Calculated properties

- Al/Sc-terminated Al3Sc(111) with adsorbed SiO: rev-vdW-DF2 (remark: this method missed its lab check) adsorption energy (negative if bound) -2.60 eV, formation energy (against H2O(g), SiH4(g) and H2(g)) -1.29 eV
- HF adsorbed on Mo(110) precovered with 11.6 C per nm², 1.12 nm² cell: r2SCAN+rVV10//rev-vdW-DF2 (remark: the same calculation in rev-vdW-DF2 missed its lab check on clean surfaces; the surface itself rearranges; the layer rearranges into a lower form than its reference; an adsorbed state may be short-lived; the search may have missed a lower arrangement of the layer; may include a further rebuilding of the surface) adsorption energy (negative if bound) -0.66 eV, change in adsorption energy from the clean surface (positive if weaker) -0.25 eV
- MeSH adsorbed on bare Ir(111), coverage 0.98 per nm², intact: vdW-DF2 (remark: the same calculation in r2SCAN+rVV10 missed its lab check) adsorption energy (negative if bound) -0.96 eV
- cyclo[CH2CH2CH2CH2CH2] adsorbed on Co(0001): rev-vdW-DF2 (remark: this method missed its lab check) adsorption energy (negative if bound) -0.51 eV, formation energy (against CH4(g) and H2(g)) 2.95 eV
- H2 on the Si-terminated tetragonal MoSi2(112) surface at an initial F coverage of 16.9 atoms/nm², slab area 1.24 × 10⁻¹⁴ cm² per cell: rev-vdW-DF2 (remark: this method missed its lab check on clean surfaces; the surface itself rearranges; may include a further rebuilding of the surface) adsorption energy (negative if bound) -0.09 eV, change in adsorption energy from the clean surface (positive if weaker) -0.03 eV
- Si(nPr)(OMe)3 adsorbed on Ru(0001), with a full layer of H in fcc hollows, coverage 0.63 per nm², intact: r2SCAN+rVV10 (remark: not checked against measurements) adsorption energy (negative if bound) -0.84 eV
- adsorbed SiI3OC(CH3)(CHC(CH3)(O)) on CoSi2(111) with Si termination: r2SCAN+rVV10//rev-vdW-DF2 (remark: the same calculation in rev-vdW-DF2 missed its lab check; a lower, chelated state may have been missed) adsorption energy (negative if bound) -1.74 eV, formation energy (against CH4(g), H2O(g), SiH4(g), HI(g) and H2(g)) 1.75 eV
- MoO2Cl2 adsorbate on hydroxylated rutile SnO2(110) with surface densities of 4.7 nm⁻² terminal OH and 4.7 nm⁻² bridging OH, non-dissociative adsorption, θ = 0.78 nm⁻²: rev-vdW-DF2//r2SCAN+rVV10 (remark: not checked against measurements; depends on the slab's thickness) adsorption energy (negative if bound) -0.60 eV
- CO2 on dehydrated amorphous SiO2 with strained, exposed Si and 1.4 free OH/nm², non-dissociative adsorption, θ = 0.69 nm⁻²: HSE06-D3//r2SCAN+rVV10 (remark: the same calculation in r2SCAN+rVV10 missed its lab check; one small patch, and a learned potential made the glass; the surface is metastable, as it has a lower form; at best metastable, as a reacted form is lower in r2SCAN+rVV10) adsorption energy (negative if bound) -0.34 eV
- Cl2 on H-terminated Si(110), all top-layer Si dangling bonds capped by H, non-dissociative adsorption, θ = 0.80 nm⁻²: RPBE-D3//r2SCAN+rVV10 (remark: not checked against measurements; at best metastable, as a reacted form is lower in r2SCAN+rVV10) adsorption energy (negative if bound) -0.20 eV
- C2H4(ads) on CH3C-precovered Rh(111) with a CH3C areal density of 6.0 × 10^14 cm⁻², slab area 1.01 × 10⁻¹⁴ cm² per cell: rev-vdW-DF2 (remark: this method missed its lab check on clean surfaces) adsorption energy (negative if bound) -0.92 eV, change in adsorption energy from the clean surface (positive if weaker) 0.34 eV
- atomic Cl adsorbed on bare β-Ga2O3(010), coverage 0.73 per nm²: RPBE-D3//r2SCAN+rVV10 (remark: not checked against measurements; the gap nearly closes, so it's sensitive to the cell and method; the surface is metastable, as it has a lower form) adsorption energy (negative if bound) -2.56 eV, adsorption energy (against half a free Cl2 molecule) -1.27 eV